Computed values

| formula | space group | system | method | remark | result |
|---|---|---|---|---|---|
| BaCd₄As₃ | R3̄m | wavelength: 1550, thickness: 10 | r2SCAN | - | redness a* 2; yellowness b* -10; chroma C* 10; share of sunlight that a flat surface absorbs 60 %; transmittance of daylight through a film 10 nm thick 39 %; width of the hyperbolic range of photon energy 0.26 eV |
| CuBe₂BS₄ | Pmn2₁ | temperature: 300 | Boltzmann equation in r2SCAN | - | mean lattice thermal conductivity in r2SCAN at 300 K 17.8 W/(m K); lattice thermal conductivity in its worst direction at 300 K by the Boltzmann equation in r2SCAN 16.06 W/(m K); ratio of the best direction's lattice thermal conductivity to the worst's at 300 K by the Boltzmann equation in r2SCAN 1.21; mean width of the phonons, as a share of their frequency, at 300 K by the Boltzmann equation in r2SCAN 0.8 %; share of the lattice thermal conductivity that is tunnelling between modes at 300 K by the Boltzmann equation in r2SCAN 1 % |
| CsBeB₃N₄ | P6₃/mmc | temperature: 300 | r2SCAN | - | lattice thermal conductivity in its best direction at 300 K by the Boltzmann equation in r2SCAN 24.12 W/(m K); mean lattice thermal conductivity with one isotope of each element at 300 K by the Boltzmann equation in r2SCAN 18.36 W/(m K); share of the heat-carrying phonons' scattering that is by four-phonon collisions at 300 K by the Boltzmann equation in r2SCAN 10 %; free path beyond which half of the heat is carried at 300 K by the Boltzmann equation in r2SCAN 18.3 nm |
| LiZrPd₂ | P4/mmm | - | r2SCAN, for the best-conducting or the mean polarisation | above a zero of ε1 at 2.26 eV that is too damped to count | energy of the lowest plasmon for the best-conducting or the mean polarisation 10.56 eV |
| Th₂Zn | I4/mcm | - | PBEsol | - | resistivity at 300 K 32.7 μΩ cm |
| Li4Ru | I4/mmm | - | r2SCAN | - | net magnetic moment 0.00 μB per atom |
| BaCu₆P₂ | P4/mmm | - | r2SCAN+rVV10, from the optical spectrum | - | plasma energy of the free electrons 4.57 eV |
| In₂SbTe | R3̄m | - | r2SCAN | - | net magnetic moment 0.00 μB per atom |
| OsRhIr6 | Fm-3m | - | r2SCAN | - | volume 14.1 Å³ per atom |
| In₂ZrBr₃Cl₃ | R3 | - | r2SCAN+rVV10 | - | energy above competing phases 8 meV/atom |
| NbFeSi | Pnma | - | r2SCAN, for the best-conducting or the mean polarisation | above a zero of ε1 at 0.44 eV that is too damped to count | energy of the lowest plasmon for the best-conducting or the mean polarisation 20.78 eV |
| defect chalcopyrite HgIn₂Te₄ | - | - | r2SCAN, of the electrons alone, at long wavelengths | - | birefringence 0.027; refractive index 3.117 |
| BaRh₃Be₂ | P6/mmm | - | PBE | - | volume 15.6 Å³ per atom |
| ThOsBe | P4/nmm | - | r2SCAN+rVV10 | - | net magnetic moment 0.00 μB per atom |
| WOSF | C2 | - | r2SCAN+rVV10 | - | net magnetic moment 0.00 μB per atom |
| Dy4TiS6 | C2/m | - | r2SCAN, from the optical spectrum | - | plasma energy of the free electrons 3.02 eV |